Computed values

Calculations on Co₂F₆Mg (P-31m, no. 162) with vdW-DF-cx (remark: doubtful: it includes the strain energy of another functional's geometry) yield a ΔHf of -2.32 eV per atom.

Calculations on FeNbO₆Pb₂ (Fm-3m, no. 225) (+2.4% uniaxial strain along [110], other dimensions held) with hybrid DFT (HSE06) (remark: not the ground state) yield a maximum spin magnetic moment on a single atom of 4.247 μB, a strain energy of 5.904 meV per atom and a uniaxial stress σ (positive in tension) of 6.427 GPa. Measurements on unstrained PbFe0.5Nb0.5O3 (alloy, rhombohedral perovskite, R3) find an ordered moment of 2.55 μB (polycrystal, for Fe, 4.2 K, neutron diffraction).

Calculations on Ge₂Ni₇V (I4/mmm, no. 139) with MACE-MPA-0 (machine-learned potential) yield a GH of 55.49 GPa, a Young's modulus E in the Hill approximation of 149.1 GPa, an elastic constant C11 of 202.3 GPa, an elastic constant C12 of 142.5 GPa, an elastic constant C13 of 136.6 GPa and an elastic constant C33 of 193.4 GPa.

With DFT (PBEsol), we obtain for AuBa₂CdZn₄ (Pm, no. 6) (remark: doubtful: it relaxed to a cell whose proportions differ from the given one's by over 8%) a cell volume per atom of 22.9 Å³ per atom.

With hybrid DFT (HSE06), we obtain for Ni₂Se₄Si (Fd-3m, no. 227) a calculated Eg of 0.00 eV.

With DFT-LDA, we obtain for PdSn₃ (Cmce, no. 64) (+1% biaxial strain in the (001) plane, other dimensions held) a density of states within about 0.4 eV of the Fermi energy of 0.390 states/eV per atom.

With DFT (PBEsol), we obtain for BiSbTl₂ (P-4m2, no. 115) a density of states within about 0.2 eV of the Fermi energy of 0.197 states/eV per atom and a Fermi-surface average of vF of 5.711 10⁵ m/s.

With DFT-LDA, we obtain for Cr7Si (Pm-3) (remark: without LO-TO splitting) a maximum zone-center phonon frequency (no LO-TO splitting) of 411 cm⁻¹.

Calculations on F₆HfInNa (P312, no. 149) with DFT (r2SCAN) (remark: doubtful) yield a hole effective mass (harmonic mean over directions) of 1.874 m_0.

Calculations on TiSnS2Se2 (P-3m1) (on the lattice of TiPtS2Se2) with v2-sregTM yield a calculated Eg of 0.00 eV.

With DFT (PBEsol), we obtain for Mg₃O₈V₂Zn (R-3m, no. 166) (+2.4% uniaxial strain along [0001], other dimensions held) a total magnetic moment per atom of 0.14 Bohr magnetons per atom.

With mTASK, we obtain for C5H5Cl3Zr (P21/m) (at 1.5 GPa) a calculated Eg (direct) of 4.611 eV.

Calculations on TaVSSe3 (P3m1) with rev-vdW-DF2 yield a density of states within about 0.2 eV of the Fermi energy of 0.587 states/eV per atom, a spin polarization P close to the Fermi level of -4.82 % and a maximum spin magnetic moment on a single atom of 0.479 μB.

With DFT (PBEsol), we obtain for AgScSe₂ (P3m1, no. 156) a hole effective mass (harmonic mean over directions) of 0.307 m_0, a GH of 17.55 GPa, a Young's modulus E in the Hill approximation of 48.48 GPa, an elastic constant C11 of 93.73 GPa and an elastic constant C12 of 46.48 GPa.

Calculations on a two-dimensional (2D) nanosheet of titanium(IV) sulfide (+1% biaxial strain in its plane) with DFT (r2SCAN) yield an ionisation energy of 6.21 eV.

Calculations on Al₃As₃InSb (P3m1, no. 156) with hybrid DFT (HSE06) yield a calculated Eg of 1.18 eV.

With DFT (r2SCAN), we obtain for Co₁₁Hf₉ (I4/m, no. 87) a cell volume per atom of 14.7 Å³ per atom.

With DFT (PBEsol), we obtain for inverse perovskite lithium barium hydride a ΔHf of -0.57 eV per atom.

Calculations on Co₂RuTa (P4/mmm, no. 123) (+1.2% uniaxial strain along [100]) with DFT (r2SCAN) yield a lattice parameter c of 3.690 Å, a D_calc of 13.02 g cm⁻³, an average nearest-neighbor distance of 2.607 Å, a minimum first-shell distance around Co of 2.607 Å, a maximum distance from Co to its first-shell neighbors of 2.631 Å and a strain averaged over the two transverse directions of -0.447 %.

With vdW-DF2, we obtain for AgCu₃Ga₅ (I-4m2, no. 119) (remark: doubtful: it includes the strain energy of another functional's geometry) a ΔHf of 0.11 eV per atom.

Calculations on GePtSiZr₂ (I4/m, no. 87) with DFT (PBEsol) yield a wavenumber of the lowest-lying optical phonon at the Brillouin zone centre (negative if imaginary) of 66.76 cm⁻¹.

Calculations on C48H26N20 (P-1) (at 3 GPa) with HSE06+D3(BJ) (remark: doubtful: the gap is so narrow that the bands may be crossed or inverted) yield a calculated Eg (direct) of 0.236 eV.

Calculations on Co2Ni2AlSn (Pmc21) with PET-OMat-S (machine-learned potential) yield a ΔHf of -0.17 eV per atom.

With DFT (r2SCAN), we obtain for NbGeC2 (P3m1) (+2% biaxial strain in the (0001) plane) a density of states within about 0.4 eV of the Fermi energy of 0.299 states/eV per atom, a strain energy of 11.65 meV per atom and a mean in-plane stress (negative in compression) of 7.083 GPa.

With PET-OMAD-S (machine-learned potential), we obtain for GaLiPtTi (P4/nmm, no. 129) a cell volume per atom of 14.7 Å³ per atom.

With rVV10, we obtain for As₂OS₂ (P4/nmm, no. 129) (remark: doubtful: the gap is so narrow that the bands may be inverted) an effective mass of electrons of 0.26 m_0.

Calculations on Cr₂HfN₅Ti₂ (R3m, no. 160) (R3m order with 20% unlike pairs) with MACE-MPA-0 (machine-learned potential) yield a total-energy difference E − E(ordered R-3m) of 8.617 meV per atom.

Calculations on Cl₂MnN₃SSe (P-1, no. 2) with hybrid DFT (HSE06) yield a calculated Eg of 1.09 eV.

Calculations on CoZr4N5 (I4/m) (spins alternating (001) planes) with DFT (PBEsol) (remark: doubtful) yield an energy relative to the ferromagnetically initialized state of 39.10 meV per Co atom.

With PBEsol+D3(BJ), we obtain for Ba₂BrP (R-3m, no. 166) a bulk elastic modulus of 39 GPa.

With DFT (r2SCAN), we obtain for MgNi₈ (I4/mmm, no. 139) (on the lattice of Ni8Al) a polycrystalline transverse sound velocity of 3.422 km/s and a ΘD (elastic) of 516.0 K.

With hybrid DFT (HSE06), we obtain for Ca₃In₂O₆ (I4/mmm, no. 139) a D_calc of 4.646 g cm⁻³, an average nearest-neighbor distance of 2.116 Å, a lattice constant a of 4.054 Å, a lattice parameter c of 19.39 Å and a ⟨dNN⟩ (In site, 5-fold coordination) of 2.065 Å.